Within DFT (PBEsol), the (010) surface of SnGeTe2 (space group Cm) (4.3 Å film) is found to have a computed minimum direct band gap of 0.620 eV.